Compound	Case	Theory	Remark	q_stable at E_F = E_VBM of monoclinic HfO2 [e]	Lowest-formation-energy charge state for E_F at the conduction band edge of m-HfO2 [e]
O vacancy plus H close to the interface between monoclinic-phase HfO2(001) and amorphous SiO2	2.5 Å into the monoclinic HfO2 from interface 1	DFT-r2SCAN	one site in one model; shallow levels aren't counted; the passivant doesn't stay bonded at the defect; a nearby site is lower; a lower state of another sort isn't counted; includes a wider rearrangement of the stack; its depth differs with its charge	3	-1